{"compound": "Y–O bond cleavage in Y(OH)F(H2O)-OY(OH)2(H2O) (a cluster model of Y2O3) by HCl in aqueous solution", "system": "3 further explicit waters, etchant at 1 mol/L, its parts already together, a path on which the metal first binds the new group", "method": "ωB97M-V/SMD//B3LYP-D4", "remark": "this method missed its lab check; the metal has fewer neighbors than in many solids, so may react far more easily than its film; the metal may hold too few waters; ωB97M-V's barriers on metals are below measured ones; forms with a further bridge, which can be much lower, were left out", "Δ‡G at 25 °C (greatest increase from the reactants or any preceding local minimum) [kJ mol⁻¹]": 50.6, "log10(k_Eyring/s⁻¹) per bond at 25 °C with 1 mol/L pre-associated etchant": 3.9}
{"compound": "gaseous CoO2", "system": "name: cobalt dioxide", "method": "B2GP-PLYP-D3(BJ)//ωB97X-D3(BJ)", "remark": "not checked against measurements; the double hybrid and the other functionals disagree; lacks the spin-orbit correction", "vertical detachment energy of the anion [eV]": 4.07}
{"compound": "6.25% Si-substituted polar orthorhombic HfO2 (Pca21) with layer-by-layer dopant filling of adjacent cation planes normal to b", "system": "stress-free, Hf30Si2O64 cell", "method": "r²SCAN+rVV10", "remark": "not checked against measurements", "mean optical dielectric constant": 4.64}
{"compound": "bare (100) surface of MgO", "system": "etch step HCl(g) → Cl (on 1 Mg) + H (on 1 O) (HCl splitting its H-Cl bond, starting over Mg and O), 1.41 nm² cell", "method": "rev-vdW-DF2//r²SCAN+rVV10", "remark": "not checked against measurements", "product energy relative to the separated reactants [eV]": -1.15}
{"compound": "GaN", "system": "interstitial boron, charge +3, no free-carrier scattering, 1e20 defects/cm³, averaged over directions", "method": "r²SCAN + T-matrix and Boltzmann transport", "remark": "this method missed its lab check on dopants that give free carriers; the defect's scattering is probably a little low", "lattice thermal conductivity at 300 K with a boundary scattering length of 20 nm [W m⁻¹ K⁻¹]": 13.5, "lattice thermal conductivity at 300 K with a boundary scattering length of 100 nm [W m⁻¹ K⁻¹]": 24.5, "lattice thermal conductivity at 300 K with a boundary scattering length of 1000 nm [W m⁻¹ K⁻¹]": 37.5}
{"compound": "amorphous In-Zn oxide (In:Zn = 1:2)", "system": "O atom (bonded to 2 In and 2 Zn; 3.41 Å from the defect) at an O vacancy holding two H (charge +2; as one H on metal and a hydroxyl; the missing O was bonded to 2 In and 2 Zn; nearest metals Zn at 1.9 Å, In at 2.0 Å, In at 2.3 Å, Zn at 3.0 Å and Zn at 3.5 Å)", "method": "LAK on r²SCAN geometries", "remark": "such values missed their lab check; a learned potential made the glass; the sign means little, as η is near 1", "¹⁷O quadrupole coupling C_Q (eQV_zz/h) [MHz]": -1.16}
{"compound": "HfZrO4", "space_group": "Pc", "system": "Cu_i migration, an ordered alloy, path: the lowest for long-range travel along one line, charge +1", "method": "r2SCAN", "remark": "a rival form or path lies close; not checked against measurements", "pressure derivative of the migration barrier, dE_m/dP [Å³]": 3.3, "strain derivative of the migration barrier for biaxial strain in the (001) plane (tensile positive) [meV/%]": -83, "strain derivative of the migration barrier for uniaxial stress along [100] (tensile strain positive) [meV/%]": -63}
{"compound": "clean Ge(001)-(2×1) with its surface layer replaced by Si", "system": "reaction SiHCl3(g) → SiHCl2* + Cl* (dissociative adsorption; the two halves go to facing atoms of two dimer rows) at whichever two nearby dimer atoms give the lowest path (bare Si and bare Si), 2.56 nm² cell", "method": "RPBE//r²SCAN+rVV10", "remark": "r2SCAN+rVV10 missed its lab check on barriers; a barrierless path may exist", "activation barrier relative to the adsorbed state [eV]": 0.27, "saddle-point energy relative to the separated reactants [eV]": 0.74, "reverse barrier [eV]": 1.70, "ΔE‡_overall, largest rise from any state to a subsequent one [eV]": 0.74}